{"compound": "Ir2Ga", "space_group": "P2/m", "system": "(11-3) surface", "method": "r2SCAN", "electron work function [eV]": 5.11}
{"compound": "NbPt(111) surface", "space_group": "Pmmn", "method": "r2SCAN", "electron work function [eV]": 4.65}
{"compound": "Cu6MgO8(110) surface", "space_group": "Fm-3m", "method": "r2SCAN", "electron work function [eV]": 5.62}
{"compound": "Ni4GaN(010) surface", "space_group": "Cmmm", "method": "r2SCAN", "electron work function [eV]": 4.95}
{"compound": "Ti2P3", "space_group": "R-3m", "system": "(10-17) surface", "method": "r2SCAN", "electron work function [eV]": 4.77}
{"compound": "NaCu4Cd2ZnGa4(110) surface", "space_group": "P4/mbm", "method": "r2SCAN", "electron work function [eV]": 3.77}
{"compound": "TbCo2P(010) surface", "space_group": "Pnma", "system": "NSP calculation", "method": "r2SCAN", "electron work function [eV]": 3.96}
{"compound": "Fe2Co3Si(11-20) surface", "space_group": "P-3m1", "method": "r2SCAN", "electron work function [eV]": 4.87}